[GGA-PBEsol] MnNb6O4 (P4/mmm): K0 = 214 GPa